Calculated properties

RPBE gives LiIr₃ (#44) (remark: not checked against measurements) a G/A (ballistic) across (111) of 1.08 ×10¹⁵ S/m² and an average Sharvin conductance per unit area over all plane orientations of 0.950 ×10¹⁵ S/m².

HSE gives LuCu2 (Imma) (remark: not checked against measurements) a G/A (ballistic) across (001) of 0.550 ×10¹⁵ S/m², a G/A (ballistic) across (100) of 0.795 ×10¹⁵ S/m², a G/A (ballistic) across (010) of 0.548 ×10¹⁵ S/m², a G/A (ballistic) across (110) of 0.780 ×10¹⁵ S/m², a G/A (ballistic) across (101) of 0.739 ×10¹⁵ S/m² and a G/A (ballistic) across (011) of 0.554 ×10¹⁵ S/m².

RPBE predicts that Ni₃Sn₄ (#12) (remark: not checked against measurements) has a G/A (ballistic) across (111) of 0.544 ×10¹⁵ S/m² and an average Sharvin conductance per unit area over all plane orientations of 0.517 ×10¹⁵ S/m².

r²SCAN gives ScPtGa (Pnma) (remark: not checked against measurements) a G/A (ballistic) across (001) of 0.389 ×10¹⁵ S/m², a G/A (ballistic) across (100) of 0.647 ×10¹⁵ S/m², a G/A (ballistic) across (010) of 0.534 ×10¹⁵ S/m², a G/A (ballistic) across (110) of 0.613 ×10¹⁵ S/m², a G/A (ballistic) across (101) of 0.594 ×10¹⁵ S/m² and a G/A (ballistic) across (011) of 0.508 ×10¹⁵ S/m².